First-principles data

When the band of the symmetric N-H stretch of weakly hydrogen-bonded NH2 bonded to Si (2 modes per cell) at the reacting site after the step N-MoF5* + NH3 → N-MoF4(NH2)* + HF (earlier: MoF6 binds at N-H and loses F as HF; one surface proton had also moved) on β-Si3N4(0001) with 6.0 NH2 and 6.0 NH per nm² (1.5 nm² cell) is calculated with rev-vdW-DF2 (remark: the product may have lower forms), the d_avg of the bonds involved in the stretching mode is 1.021 Å. We ran DFT-PBEsol on the band of the O-H stretch of weakly hydrogen-bonded OH bonded to Si (mixed with the O-H stretch of hydrogen-bonded OH bonded to Si; one mode per cell) at the reacting site before the step O-H* + O-Si(nPr)Cl2* → (O)2Si(nPr)Cl* + HCl (earlier: Si(nPr)Cl3 binds at O-H and loses Cl as HCl) on amorphous SiO2 slab bearing 4.1 OH per square nanometer of surface (simulation cell of 1.5 nm²) (remark: one small patch, and a learned potential made the glass) and found that its d_avg of the bonds involved in the stretching mode is 0.980 Å. When the band of the Hf-O stretch of O bonded to two Hf and Ru (mixed with the skeletal bend at Hf bonded to six O; one mode per cell) at the reacting site after the step O-H* + Ru(EtCp)(dmpd) → O-Ru(EtCp)* + Hdmpd (dmpd = 2,4-dimethylpentadienyl) on hydroxylated m-HfO2(-111) with 2.3 terminal and 2.3 bridging OH groups per nm² (simulation cell of 1.3 nm²) is calculated with r²SCAN+rVV10 (remark: the product may have lower forms), the d_avg of the bonds involved in the stretching mode is 1.999 Å and the Cartesian interatomic force constant along the bond is 10.6 eV/Å². We ran rev-vdW-DF2 on the band of the Ge-H stretch of GeH3 bonded to Si (the higher in wavenumber of 2 such; one mode per cell) at the reacting site after the step GeH4(g) → GeH3* + H* (at the two atoms of one dimer (bare Si and bare Sn)) on clean, 2×1-reconstructed (001) face of silicon (simulation cell of 2.4 nm²) (remark: the product may have lower forms) and found that its d_avg of the bonds involved in the stretching mode is 1.541 Å. When the band of the symmetric Mo-N stretch of N bonded to two C and two Mo (mixed with the motion of the slab's own bonds; one mode per cell) at the reacting site after the step SiMe3(NMe2) → SiMe3* + NMe2* on clean Mo(110) (simulation cell of 1.1 nm²) is calculated with DFT-PBEsol (remark: the product may have lower forms), the d_avg of the bonds involved in the stretching mode is 2.196 Å. We ran rev-vdW-DF2 on the band of the Sn-O stretch of OH bonded to Sn (one mode per cell) at the reacting site after the step O-SnMe3* + H2O → O-SnMe2(OH)* + CH4 (earlier: SnMe4 binds at O-H and loses Me as CH4) on amorphous InGaZnO4 slab bearing 6.9 OH per square nanometer of surface (simulation cell of 1.2 nm²) (remark: one small patch, and a learned potential made the glass; the product may have lower forms) and found that its d_avg of the bonds involved in the stretching mode is 2.000 Å.